MS-B86bl gives rhombohedral LaNiCuGa [R3m] a density of states within about 0.2 eV of the Fermi energy of 0.694 states/eV per atom and a mean Fermi velocity ⟨v$_{F}$⟩ of 3.936 10⁵ m/s.
DFT-PBEsol gives the (11$\bar{2}$0) surface plane of rhombohedral Cr$_{2}$TaNbC$_{4}$ [R$\bar{3}$m] (6.1 Å film) a density of states within about 0.2 eV of the Fermi energy of 0.710 states/eV per atom, a spin polarization around the Fermi energy of -4.05 % and a maximum spin magnetic moment on a single atom of 0.620 μB.
MVS predicts that the (101) surface plane of tetragonal Y$_{5}$Ru$_{4}$Ni [P4/mmm] (13.2 Å film) has a density of states within about 0.2 eV of the Fermi energy of 0.634 states/eV per atom.
BEEF-vdW predicts that the (11$\bar{2}$0) surface plane of rhombohedral TiTaCN [R3m] (6.1 Å film) has a density of states within about 0.2 eV of the Fermi energy of 0.465 states/eV per atom.
r2SCAN+D3(BJ) predicts that a sheet of VTeSe4 [C2/m] (2 layers) has a density of states within about 0.2 eV of the Fermi energy of 0.204 states/eV per atom, a spin polarization around the Fermi energy of 50.43 % and a maximum spin magnetic moment on a single atom of 1.543 μB.
DFT (r2SCAN) predicts that a thin film exposing the (110) face of MnAl$_{4}$ (about 9 Å thick ({210} on the underlying cubic axes), with Ga for the outermost Al) has a density of states within about 0.2 eV of the Fermi energy of 0.592 states/eV per atom, a spin polarization around the Fermi energy of -8.13 % and a maximum spin magnetic moment on a single atom of 3.035 μB.
hybrid DFT (HSE06) gives the (110) surface plane of tetragonal Zr$_{2}$Ti$_{2}$VN$_{5}$ [I4mm] (8.7 Å film) a density of states within about 0.2 eV of the Fermi energy of 0.233 states/eV per atom.
DFT-PBEsol gives the (110) surface plane of tetragonal Mg$_{2}$Zr$_{2}$Ti [I4/mmm] (8.5 Å film) a density of states within about 0.2 eV of the Fermi energy of 1.160 states/eV per atom.
DFT (r2SCAN) predicts that a thin film exposing the (100) face of MgAgCu$_{2}$ (about 10 Å thick ({110} on the underlying tetragonal axes), with Au for the outermost Ag) has a density of states within about 0.2 eV of the Fermi energy of 0.376 states/eV per atom.
DFT-PBEsol gives the (110) surface plane of LiVSi$_{2}$O$_{6}$ clinopyroxene [C2/c] (12.5 Å film) a density of states within about 0.2 eV of the Fermi energy of 0.300 states/eV per atom, a spin polarization around the Fermi energy of 100 % and a maximum spin magnetic moment on a single atom of 1.681 μB.
rVV10+SOC predicts that the (010) surface plane of orthorhombic UReB$_{4}$ [Cmmm] (13.9 Å film) has a density of states within about 0.2 eV of the Fermi energy of 0.788 states/eV per atom.
hybrid DFT (HSE06) predicts that rhombohedral Bi$_{2}$AsSe [R$\bar{3}$m] has a density of states within about 0.2 eV of the Fermi energy of 0.480 states/eV per atom and a mean Fermi velocity ⟨v$_{F}$⟩ of 9.574 10⁵ m/s.